Simulation summary

r2SCAN+U run on NaCaScWO6 (P2_1, No. 4) finished: mass density = 5.44 g cm⁻³, energy relative to the most stable decomposition products = -6 meV per atom
r2SCAN+D4 run on TiNbTe4 (C2/m, No. 12) finished: formation energy from the elements = -0.67 eV per atom
HSE06 hybrid DFT run on Li2Y14IrO14I7Br12 (P-1, No. 2) finished: calculated smallest valence-to-conduction band separation at the same k-point = 2.21 eV
r2SCAN meta-GGA run on Ba2SrTa2O5N2 (I4/mmm, No. 139) finished: shear modulus μ = 75 GPa, Young's modulus = 189 GPa
r2SCAN meta-GGA run on Sc2SbSe (P6_3/mmc, No. 194) finished: volume = 22.9 A^3/atom
RPBE run on ZrWMn (Imma), (011) surface finished: Ead of H using RPBE = -0.63 eV, Ead of N using RPBE = -1.48 eV, hydrogen adsorption energy minus nitrogen adsorption energy calculated with the RPBE functional = 0.85 eV
r2SCAN meta-GGA run on CsGdRu4Si2As2 (P4/mmm) (remark: the magnetic order is undecided) finished: largest site-resolved magnetic moment = 7.05 Bohr magnetons, μ_0M_s = 0.40 T, magnitude of the spin polarisation P at the Fermi energy = 3 %, energy advantage of parallel spin alignment over the best alternative arrangement = 1 meV per magnetic atom
r2SCAN meta-GGA run on Pd3Au7 (Cm, No. 8) finished: calculated VBM–CBM gap = 0.00 eV
r2SCAN meta-GGA run on Ti10NbV17S48(001) slab (C2/m, No. 12) finished: workfunction = 5.43 eV
r2SCAN meta-GGA run on Cr4Nb9S16(20-1) slab (C2, No. 5) finished: γ_surf = 1.07 J m⁻²
HSE06 hybrid DFT run on Ga5O6(BO3) (Cmc2_1, No. 36) finished: calculated smallest valence-to-conduction band separation at the same k-point = 5.19 eV, calculated fundamental gap including spin–orbit effects = 5.13 eV, mass density = 4.55 g cm⁻³, energy relative to the most stable decomposition products = -10 meV per atom
r2SCAN meta-GGA run on Ag2Cd2InV3O12 (C2, No. 5), spin polarisation off finished: volume = 13.5 A^3/atom
r2SCAN meta-GGA run on Ni27Bi15S16 (Pm, No. 6) finished: magnetic moment per atom = 0.00 Bohr magnetons per atom
r2SCAN meta-GGA run on edgarbaileyite (Hg6Si2O7), (021)-oriented surface finished: γ_surf = 0.44 J m⁻²
r2SCAN+rVV10 run on dimorphite (tetraarsenic trisulfide) (Pnma, No. 62) finished: calculated VBM–CBM gap = 2.20 eV
r2SCAN meta-GGA run on CeCu4Cd (F-43m, No. 216) finished: magnetic moment per atom = 0.00 Bohr magnetons per atom
r2SCAN+rVV10 run on KCu2Au3 (P6/mmm) finished: volume = 18.7 A^3/atom
r2SCANh run on zinc monouranate (Cmmm, No. 65) finished: magnetic moment per atom = 0.00 Bohr magnetons per atom
r2SCAN meta-GGA run on Mn5AlB6 (Pmmm, No. 47) finished: formation energy from the elements = -0.38 eV per atom
r2SCAN meta-GGA run on Ta3Ru4In2 (I4/mmm, No. 139) (remark: the magnetic order is undecided) finished: magnetic moment per atom = 0.02 Bohr magnetons per atom
r2SCAN meta-GGA run on TiW3C4 (R-3m) finished: shear modulus μ = 265 GPa, Young's modulus = 639 GPa
QSGW with the vertex run on Mg3ZnO4 (Pm-3m, No. 221) finished: quasiparticle band gap from QSGW including vertex corrections = 5.99 eV, minimum direct band gap from QSGW with vertex corrections = 7.19 eV
PBE0 run on Ba10(O2)(PO4)6 (P-1) finished: magnetic moment per atom = 0.00 Bohr magnetons per atom
HSE06 hybrid DFT run on Ba2PbMoO6 (Cmc21) finished: calculated VBM–CBM gap = 2.91 eV